| Compound | Symmetry | Theory | Result |
|---|---|---|---|
| C6H8BrN3O2 | #14 | r2SCAN+rVV10 | computed E_g (direct) 2.62 eV |
| PtHgMgO4 | #74 | r²SCAN | computed E_g (direct) 1.19 eV; computed band gap in the presence of spin-orbit coupling 1.20 eV |
| Pt2RhNi3 | #123 | r²SCAN | Ni 3d PDOS at E_F (states/eV/Ni atom) 1.08; Rh 4d PDOS at E_F (states/eV/Rh atom) 0.81; Pt 5d PDOS at E_F (states/eV/Pt atom) 0.51 |
| Ti6MnCu | I4/mmm | r²SCAN | resistivity–mean free path product along the worst axis 28.7 ×10⁻¹⁶ Ω m² |